{"compound": "BaMg₄Ge₂Si", "space_group": "P4/mmm, tetragonal", "method": "DFT (r2SCAN)", "Vzz(Si) [×10²¹ V/m²]": 0.39, "Si quadrupolar asymmetry parameter ηQ": 0.00}
{"compound": "PdRh2Te6", "space_group": "C2/m", "method": "r2SCAN+rVV10", "Vzz(Pd) [×10²¹ V/m²]": 4.14, "Pd quadrupolar asymmetry parameter ηQ": 0.38, "absolute value of the nuclear quadrupole coupling constant of palladium [MHz]": 66.0, "highest Pd NQR frequency [MHz]": 19.3, "Vzz(Rh) [×10²¹ V/m²]": -2.33, "Rh quadrupolar asymmetry parameter ηQ": 0.55}
{"compound": "Ca₁₀VO₄(PO₄)₅F₂", "space_group": "Pm, monoclinic", "method": "DFT (r2SCAN)", "Vzz(V) [×10²¹ V/m²]": -2.73, "V quadrupolar asymmetry parameter ηQ": 0.47, "absolute value of the nuclear quadrupole coupling constant of vanadium [MHz]": 3.43, "highest V NQR frequency [MHz]": 0.718}
{"compound": "Tl2NpBr6", "space_group": "P-31m", "method": "r2SCAN+rVV10", "Vzz(Tl) [×10²¹ V/m²]": 5.28, "Tl quadrupolar asymmetry parameter ηQ": 0.00, "Vzz(Br) [×10²¹ V/m²]": 8.28, "Br quadrupolar asymmetry parameter ηQ": 0.15, "absolute value of the nuclear quadrupole coupling constant of bromine [MHz]": 61.8, "highest Br NQR frequency [MHz]": 31.0}
{"compound": "SrCa8Pd6", "space_group": "R-3", "method": "DFT (r2SCAN)", "Vzz(Sr) [×10²¹ V/m²]": 5.37, "Sr quadrupolar asymmetry parameter ηQ": 0.00, "absolute value of the nuclear quadrupole coupling constant of strontium [MHz]": 39.6, "highest Sr NQR frequency [MHz]": 6.60, "Vzz(Pd) [×10²¹ V/m²]": 2.16, "Pd quadrupolar asymmetry parameter ηQ": 0.31}
{"compound": "Hf₂AgC", "space_group": "Cmcm, orthorhombic", "method": "DFT (r2SCAN)", "Vzz(Ag) [×10²¹ V/m²]": 8.37, "Ag quadrupolar asymmetry parameter ηQ": 0.23, "Vzz(C) [×10²¹ V/m²]": 0.58, "C quadrupolar asymmetry parameter ηQ": 0.33}
{"compound": "FeCoSn₄", "space_group": "I422, tetragonal", "method": "DFT (r2SCAN)", "Vzz(Fe) [×10²¹ V/m²]": 1.15, "Fe quadrupolar asymmetry parameter ηQ": 0.40, "Vzz(Co) [×10²¹ V/m²]": 1.89, "Co quadrupolar asymmetry parameter ηQ": 0.38, "absolute value of the nuclear quadrupole coupling constant of cobalt [MHz]": 19.2, "highest Co NQR frequency [MHz]": 4.06}
{"compound": "YCuZnGe₂", "space_group": "I4̄m2, tetragonal", "method": "DFT (r2SCAN)", "Vzz(Y) [×10²¹ V/m²]": 2.12, "Y quadrupolar asymmetry parameter ηQ": 0.00, "Vzz(Cu) [×10²¹ V/m²]": -1.24, "Cu quadrupolar asymmetry parameter ηQ": 0.00, "absolute value of the nuclear quadrupole coupling constant of copper [MHz]": 6.57, "highest Cu NQR frequency [MHz]": 3.29}
{"compound": "In₃SnO₆", "space_group": "R3̄, rhombohedral", "method": "DFT (r2SCAN)", "Vzz(In) [×10²¹ V/m²]": -5.71, "In quadrupolar asymmetry parameter ηQ": 0.69, "absolute value of the nuclear quadrupole coupling constant of indium [MHz]": 107, "highest In NQR frequency [MHz]": 17.1}
{"compound": "BaZn₂In₂", "space_group": "I4/mmm, tetragonal", "method": "DFT (r2SCAN)", "Vzz(Ba) [×10²¹ V/m²]": 4.13, "Ba quadrupolar asymmetry parameter ηQ": 0.00, "absolute value of the nuclear quadrupole coupling constant of barium [MHz]": 23.5, "highest Ba NQR frequency [MHz]": 11.8, "Vzz(Zn) [×10²¹ V/m²]": -1.57, "Zn quadrupolar asymmetry parameter ηQ": 0.00}
{"compound": "Ce₅Fe₂B₆", "space_group": "R3̄m, rhombohedral", "method": "DFT (r2SCAN)", "Vzz(Fe) [×10²¹ V/m²]": 1.54, "Fe quadrupolar asymmetry parameter ηQ": 0.00, "Vzz(B) [×10²¹ V/m²]": 0.49, "B quadrupolar asymmetry parameter ηQ": 0.11, "absolute value of the nuclear quadrupole coupling constant of boron [MHz]": 0.484, "highest B NQR frequency [MHz]": 0.243}
{"compound": "K₂BiAlTe₄", "space_group": "I4̄2m, tetragonal", "method": "r2SCAN+rVV10", "Vzz(Te) [×10²¹ V/m²]": -30.7, "Te quadrupolar asymmetry parameter ηQ": 0.53}
{"compound": "Li₆NBr₃", "space_group": "Fm3̄m, cubic", "method": "DFT (r2SCAN)", "Vzz(Li) [×10²¹ V/m²]": -0.46, "Li quadrupolar asymmetry parameter ηQ": 0.00, "absolute value of the nuclear quadrupole coupling constant of lithium [MHz]": 0.440, "highest Li NQR frequency [MHz]": 0.220, "Vzz(N) [×10²¹ V/m²]": 0.00}
{"compound": "Hf₃Fe₂Si₃", "space_group": "Cmcm, orthorhombic", "method": "DFT (r2SCAN)", "Vzz(Fe) [×10²¹ V/m²]": 1.37, "Fe quadrupolar asymmetry parameter ηQ": 0.66}
{"compound": "V₄MoFe₃", "space_group": "Pmmm, orthorhombic", "method": "DFT (r2SCAN)", "Vzz(Mo) [×10²¹ V/m²]": -5.65, "Mo quadrupolar asymmetry parameter ηQ": 0.45, "absolute value of the nuclear quadrupole coupling constant of molybdenum [MHz]": 3.01, "highest Mo NQR frequency [MHz]": 0.869}
{"compound": "La₂Ni₂Ga", "space_group": "C2/c, monoclinic", "method": "DFT (r2SCAN)", "Vzz(La) [×10²¹ V/m²]": 10.7, "La quadrupolar asymmetry parameter ηQ": 0.64, "absolute value of the nuclear quadrupole coupling constant of lanthanum [MHz]": 53.5, "highest La NQR frequency [MHz]": 11.0, "Vzz(Ni) [×10²¹ V/m²]": 7.56, "Ni quadrupolar asymmetry parameter ηQ": 0.10}